Computed values

When amorphous Ta53Bi47 oxide is calculated with r²SCAN with HSE06's shift (remark: a learned potential made the glass), the calculated optical gap E_opt from Tauc extrapolation is 3.90 eV and the n (λ = 633 nm) is 2.259.
We ran r²SCAN with HSE06's shift on a-Si-O-N (N/(N+O) = 0.67) (remark: a learned potential made the glass) and found that its calculated optical gap E_opt from Tauc extrapolation is 5.00 eV and its n (λ = 633 nm) is 1.864.
When a-SiCaLiTiOx (Si:Ca:Li:Ti = 57:17:14:12) is calculated with r²SCAN with HSE06's shift (remark: a learned potential made the glass), the calculated optical gap E_opt from Tauc extrapolation is 5.03 eV and the n (λ = 633 nm) is 1.616.
We ran r²SCAN with HSE06's shift on amorphous Zr82Al18 oxynitride with 32% N (remark: a learned potential made the glass) and found that its calculated optical gap E_opt from Tauc extrapolation is 3.56 eV and its n (λ = 633 nm) is 2.366.
We ran r²SCAN with HSE06's shift on a-SiBZrOx (Si:B:Zr = 59:24:17) (remark: a learned potential made the glass) and found that its calculated optical gap E_opt from Tauc extrapolation is 6.04 eV and its n (λ = 633 nm) is 1.591.
We ran r²SCAN with HSE06's shift on amorphous Zn47Ga33W20 oxide (remark: a learned potential made the glass) and found that its calculated optical gap E_opt from Tauc extrapolation is 3.78 eV and its n (λ = 633 nm) is 1.918.
We ran r²SCAN with HSE06's shift on amorphous Ge50Si11Te39 (remark: a learned potential made the glass; this method failed a lab check: Tauc gap, between like materials) and found that its calculated optical gap E_opt from Tauc extrapolation is 0.422 eV.
We ran r²SCAN with HSE06's shift on a-Ge–As–Te–Se (25 at.% Ge, 17 at.% As, 14 at.% Te and 44 at.% Se) (remark: a learned potential made the glass; this method failed a lab check: Tauc gap, between like materials) and found that its calculated optical gap E_opt from Tauc extrapolation is 1.10 eV.